DFT results

Crystal & Symmetry & Case & Functional & Remark & Result \\
\hline
Ti3Ir2NiAl3 & P-62m & Ga substituting for Al, 1 in 9 & GGA-PBEsol & - & substitution energy 0.06 eV \\
TaVO5 & Pnma & Zn substituting for V, 1 in 4 & PBEsol+U & doubtful: the moment doesn't fit the electron count, so bands are partly filled on this k-mesh & net spin moment of the cell 2.509 μB; largest spin moment on one atom 1.018 μB \\
tetragonal scandium monosilicate (Sc$_2$SiO$_5$) & I4$_1$/amd & $\mathrm{V_{Sc}}^{0}$, 32 atoms per supercell, pure elements as reference & GGA-PBEsol & - & formation energy 13.07 eV \\
Ca3Hf2TaN6 & C2/m & Sn substituting for Hf, 1 in 6 & r2SCAN meta-GGA & - & density of states within about 0.4 eV of the Fermi level 0.165 states/eV per atom \\